* Ca$_{2}$AlGeP (space group P2$_{1}$/m, no. 11), neutral missing Ge atom, 30-atom supercell, referenced to the pure elements: DFT-LDA (remark: doubtful: it includes the strain energy of another functional's geometry) formation enthalpy 2.34 eV
* Ta$_{3}$WMn$_{2}$, (101)-cut slab, slab thickness ca. 12 Å, Miller indices {310} in the underlying cubic lattice, Fe substitution at the outermost Mn positions: DFT (PBEsol) average nearest-neighbor distance ⟨d$_{NN}$⟩ 2.586 Å, thickness between the outermost atoms 10.44 Å, d$_{NN}$ between a substituted site and the rest of the film 2.478 Å